Calculated properties

## monoclinic GaAlO<sub>3</sub>, (100) facet, 17.7 Å film
HSE06@PBE results
IP: 8.2 eV

## ordered VCl<sub>1.5</sub>Br<sub>1.5</sub>, freestanding sheet
hybrid DFT (HSE06) results
remark: doubtful: the cells may differ in a second way, such as a distortion that only some of them made, so their differences needn't come from the stated change
IP: 7.4 eV

## ordered In<sub>0.4</sub>Ga<sub>0.4</sub>Al<sub>0.2</sub>P (space group Imm2, No. 44), (010) facet, 6.0 Å film
DFT-LDA results
IP: 5.4 eV

## InGa2N3 (space group Cmc21), (100) surface, 5.0 Å film
TPSS results
IP: 5.9 eV

## ordered In<sub>0.5</sub>Al<sub>0.5</sub>P<sub>0.5</sub>As<sub>0.5</sub> (space group R3m, No. 160), (11-20) facet, 8.2 Å film
DFT (PBE) results
IP: 5.5 eV

## ordered Ga<sub>0.8</sub>Al<sub>0.2</sub>As<sub>0.8</sub>Sb<sub>0.2</sub> (space group Imm2, No. 44), (100) facet, 4.1 Å film
DFT (PBE) results
IP: 4.9 eV

## ordered Zr<sub>0.5</sub>Ti<sub>0.5</sub>O<sub>2</sub> (space group I-4m2, No. 119), (100) facet, 7.8 Å film
LDA+U results
IP: 6.9 eV

## Sr<sub>2</sub>CN<sub>2</sub>Cl<sub>2</sub> (space group C2/m, No. 12), (010) facet, 4.2 Å film
HSE06@PBE results
IP: 6.0 eV

## BaMgSi (space group P4/nmm), (100) surface, 4.6 Å film
DFT (r2SCAN) results
IP: 1.9 eV

## ZrGeTe<sub>4</sub> (space group Cmc2<sub>1</sub>, No. 36), (110) facet, 7.7 Å film
HSE06@PBE results
IP: 5.1 eV

## ordered SrClBr<sub>0.5</sub>I<sub>0.5</sub> (space group R3m, No. 160), (11-20) facet, 7.2 Å film
HSE06@PBE results
IP: 6.5 eV

## NaKSe (space group F-43m, No. 216), (110) facet, 12.9 Å film
PBE+D3(BJ) results
IP: 3.6 eV